compound & symmetry & system & functional & remark & result & measured \\
\hline
V2HfSrO8 & P-3m1, no. 164 & neutral vanadium interstitial, supercell of 36 atoms & DFT (LDA) & - & net spin magnetization integrated over the cell 5 Bohr magnetons; maximum atom-resolved spin moment 1.992 Bohr magnetons & - \\
Ga5Al3P2As6 & Pm & Si substituting for Ga (site 5 of 5), 1 in 10 & hybrid DFT (HSE06) & - & calculated largest energy gap near the Fermi level 1.208 eV; calculated E_gap (HOMO-LUMO) 0.000 eV & - \\
ZnK2Si2O6 & C222_1, no. 20 & S-for-O substitution (S_{O}) (site 4 of 4), substituted fraction x = 1/24 & r²SCAN-L & doubtful: it includes the strain energy of another functional's geometry & substitutional energy 2.64 eV & - \\
Pd4Sr2P3Sb & P-4m2, no. 115 & neutral Sb interstitial (Sb_{i}), 30-atom cell, chemical potentials of the pure elements & PET-MAD-S 1.6 (machine-learned potential) & - & defect formation enthalpy ΔHf 0.93 eV & - \\
CaCs2ClI3(0 1 0) slab & Immm, no. 71 & 12.1 Å thick film & HSEsol & - & calculated Eg 4.77 eV & - \\
NiAs-type IrSb & - & - & optPBE-vdW & - & near-Fermi-level density of states (DOS, window half-width ≈ 0.2 eV) 0.484 states/eV per atom; average Fermi velocity 7.391 10⁵ m/s & - \\
ZnFe4Ta & F-43m, no. 216 & neutral missing Zn atom (V_{Zn}), 24-atom cell, chemical potentials of the pure elements & hybrid DFT (HSE06) & doubtful: it includes the strain energy of another functional's geometry & defect formation enthalpy ΔHf 2.83 eV & - \\
Hf4BaS8 & R-3m, no. 166 & neutral missing Hf atom (V_{Hf}) (site 2 of 2), supercell of 26 atoms & DFT (r2SCAN) & - & near-Fermi-level density of states (DOS, window half-width ≈ 0.4 eV) 0.355 states/eV per atom & - \\
V4Pd3 & P6/mmm & - & mBEEF & doubtful: it includes the strain energy of another functional's geometry & heat of formation -0.06 eV per atom & - \\
SnHgK2Se4(0 0 1) slab & I-42m, no. 121 & 10.4 Å thick film & vdW-DF-cx & doubtful: it includes the strain energy of another functional's geometry & surface energy γ 0.69 J/m^2 & - \\
Ag6Rh2Sc7Mg & I4mm, no. 107 & - & DFT (r2SCAN) & - & heat of formation -0.45 eV per atom & - \\
LaCuZnGa2 & I-4m2 & (100) surface, 6.4 Å film & DFT (r2SCAN) & - & WF 3.74 eV & - \\
Ti3NbHfC5 & I4mm, no. 107 & Zr-for-Hf substitution (Zr_{Hf}), substituted fraction x = 1/5 & hybrid DFT (HSE06) & doubtful: it includes the strain energy of another functional's geometry & substitutional energy 0.22 eV & - \\
In6GaAs6Sb & Cm & Si substituting for As (site 2 of 6), 1 in 18 & DFT-PBEsol & doubtful: it includes the strain energy of another functional's geometry & substitutional energy 1.39 eV & - \\
In2Ir3V(1 1 0) slab & P4/mmm, no. 123 & 8.2 Å thick film & DFT (LDA) & doubtful: it includes the strain energy of another functional's geometry & surface energy γ 1.97 J/m^2 & - \\
plutonium triiodide & Cmcm, no. 63 & atomically thin sheet, layer number N = 1 & rVV10 & - & cleavage energy 0.31 J/m^2 & - \\
Rh2IrV & P4/mmm, no. 123 & - & SCAN & - & near-Fermi-level density of states (DOS, window half-width ≈ 0.4 eV) 0.595 states/eV per atom & - \\
AuPt6W & P4/mmm, no. 123 & neutral missing Pt atom (V_{Pt}) (next to 4 Au and 8 Pt), supercell of 32 atoms & DFT-PBEsol & - & near-Fermi-level density of states (DOS, window half-width ≈ 0.4 eV) 0.735 states/eV per atom & - \\
Sn3Ge2 & Cm, no. 8 & - & vdW-DF3-opt1 & - & near-Fermi-level density of states (DOS, window half-width ≈ 0.4 eV) 0.457 states/eV per atom & - \\
Ni4Pd(1 0 0) slab & C2/m, no. 12 & 3.6 Å thick film & PBEsol+SOC & - & surface energy γ 2.33 J/m^2 & - \\
Heusler Fe2MnSi & - & Sn-for-Mn substitution (Sn_{Mn}), substituted fraction x = 1/8 & PBEsol+DMFT & - & largest lasting magnetic moment of any d shell in the paramagnetic regime 2.821 Bohr magnetons; largest instantaneous d-shell magnetic moment 3.128 Bohr magnetons & - \\
PdNiIn4 & Fmmm & neutral In interstitial, 24-atom cell, from the pure elements & PET-OMat-S (machine-learned potential) & - & defect formation enthalpy ΔHf 1.34 eV & - \\
Ga4PdPt3Ba2 & C222, no. 21 & Ge-for-Ga substitution (Ge_{Ga}) (site 3 of 3), substituted fraction x = 1/12 & DFT-PBEsol & - & near-Fermi-level density of states (DOS, window half-width ≈ 0.4 eV) 0.545 states/eV per atom & - \\
Ni5Mo & F-43m, no. 216 & Fe-for-Mo substitution (Fe_{Mo}), substituted fraction x = 1/4 & DFT (LDA) & - & near-Fermi-level density of states (DOS, window half-width ≈ 0.4 eV) 1.088 states/eV per atom; spin polarization near the Fermi level -4.15 %; net spin magnetization integrated over the cell 5.162 Bohr magnetons; maximum atom-resolved spin moment 3.061 Bohr magnetons & - \\
Pt2Cu5Ge & Pbam & (100) surface, 7.9 Å film & hybrid DFT (HSE06) & - & near-Fermi-level density of states (DOS, window half-width ≈ 0.2 eV) 0.202 states/eV per atom & - \\
InRh3 & Pmmn, no. 59 & - & r²SCAN+D3(BJ) & - & heat of formation -0.19 eV per atom & - \\
CuCoLa2C & P4/mmm, no. 123 & Ag-for-Cu substitution (Ag_{Cu}), substituted fraction x = 1/6 & MS0 & doubtful: it includes the strain energy of another functional's geometry & substitutional energy -0.42 eV & - \\
TiZrSr2O6 & C2/m, no. 12 & Ba-for-Sr substitution (Ba_{Sr}), substituted fraction x = 1/6 & MACE-MPA-0 (machine-learned potential) & - & substitutional energy 0.29 eV & - \\
germanium dioxide(0 1 0) slab & Pna2_1, no. 33 & 10.8 Å thick film & hybrid DFT (HSE06) & - & calculated Eg 4.07 eV & bulk GeO2 (rutile, P42/mnm): band gap = 4.68 eV \\
PtPdCaGe2(1 0 0) slab & I-4m2, no. 119 & 6.4 Å thick film & SevenNet-0 (machine-learned potential) & - & surface energy γ 0.68 J/m^2 & - \\
Rh3Ge2 & P-3m1, no. 164 & Al-for-Ge substitution (Al_{Ge}), substituted fraction x = 1/12 & optB86b-vdW & doubtful: it includes the strain energy of another functional's geometry & substitutional energy -0.52 eV & - \\
WTa8 & I4/mmm, no. 139 & neutral W antisite on the Ta site (W_{Ta}) (14-fold site), 27-atom cell, W-rich growth conditions & DFT-PBEsol & - & defect formation enthalpy ΔHf -0.09 eV & - \\